compound, space group, case, method, remark, result
Gd3AsO7, C2221, -, PBEsol, -, volume 13 Å³ per atom
Sc4Fe, I4/m, -, PET-OMat-S (machine-learned potential), -, volume 21 Å³ per atom
SrS3, Aea2, +2.4% biaxial strain in the (001) plane, HSE06, -, calculated band gap 2.2 eV
Ba2TeSe2, I4/mmm, -, MACE-MPA-0 (machine-learned potential), without LO-TO splitting, highest zone-center phonon frequency 172 cm⁻¹